Q: What does PBEsol give for N,H-codoped polar orthorhombic ZrO2 (Pca2_1) with N on 3.12% and H on 3.12% of the anion sites (uniform P → −P switching, O through the cation planes via Pbcm, unstressed Zr32O60N2H2 cell) (remark: not checked against measurements)?
A: The polarization reversal barrier is 138.1 meV per formula unit, the energy of the switched state referenced to the as-built state, dopants staying on the same sites is 12.2 meV per formula unit and the P_sp (half the switching charge along c) is 65.6 μC/cm2.

Task: estimate the HSE06 on r2SCAN+rVV10 geometries result for polar orthorhombic (Pca21) HfO2 with Sc on 6.25% of the cation sites and compensating vacancies on 1.56% of the O sites ((111) film, +3% biaxial strain, Hf30Sc2O63 SQS cell, homogeneous polarization switching with polar and spacer layers interchanged) (remark: not checked against measurements; may be too low, as this method's own top may lie elsewhere).
Answer: polarization reversal barrier 20.8 meV per formula unit